First-principles data

We ran r²SCAN on Al_Si at the (111) CTB in silicon carbide in F4̄3m (a rotation twin, charge -1) (remark: not checked against measurements) and found that its dopant segregation energy at the site closest to the fault plane, taken from the side of the polar fault with the lower dopant energy, negative values meaning segregation is favored is -0.011 eV. We ran PBEsol on r²SCAN geometries on substitutional Si on the Mo site at the maximum of the generalized stacking fault energy (GSFE) curve for 1/2[111̄] slip on the (112) plane in molybdenum in Im3̄m (remark: not checked against measurements) and found that its segregation energy at the site closest to the fault plane (negative = bound) is -0.725 eV. When Cd_Al at the (111) CTB in aluminum in Fm3̄m is calculated with PBEsol on rescaled r²SCAN geometries (VASP) (remark: not checked against measurements), the segregation energy at the site closest to the fault plane (negative = bound) is -0.024 eV. When Cd substituting for Ga at the I2 intrinsic stacking fault on (0001) in gallium nitride in P6₃mc (charge -1) is calculated with PBEsol on r²SCAN geometries (remark: not checked against measurements), the dopant segregation energy at the site closest to the fault plane, taken from the side of the polar fault with the lower dopant energy, negative values meaning segregation is favored is 0.080 eV and the minimum segregation energy over sites near the planar fault, for the side of the polar fault on which the defect has the lower energy, negative if bound to the fault is 0.019 eV. We ran PBEsol on r²SCAN geometries on substitutional Ta on the Al sublattice at an anti-phase boundary on (110) in ruthenium aluminide in Pm3̄m (with a shift of 1/2[1-11], after sliding sideways from the ideal structure) (remark: not checked against measurements) and found that its segregation energy at the site closest to the fault plane (negative = bound) is 0.212 eV and its E_seg at the most stable site near the fault, negative for binding is 0.002 eV. We ran rev-vdW-DF2 on one Ti atom filling a single Si vacancy in the uppermost plane of the Co/Si-terminated CoSi (100) facet (remark: this method missed its lab check on pure metals) and found that its segregation energy E_seg with respect to the same type of site at a depth of 4.4 Å (negative if this site is favoured) is 0.03 eV. We ran r²SCAN on chromium on a titanium site at a coherent twin boundary on (111) passing through the cation plane in titanium nitride in Fm3̄m (remark: not checked against measurements) and found that its segregation energy at the site closest to the fault plane (negative = bound) is 0.763 eV, its E_seg at the most stable site near the fault, negative for binding is -0.052 eV and its change in fault energy per 1% of sites, estimated for a dilute random solid solution is 12.4 mJ/m². When Ti_Ru at the (111) CTB in ruthenium in Fm3̄m is calculated with RPBE on r²SCAN geometries (remark: not checked against measurements), the segregation energy at the site closest to the fault plane (negative = bound) is 0.012 eV and the E_seg at the most stable site near the fault, negative for binding is -0.070 eV.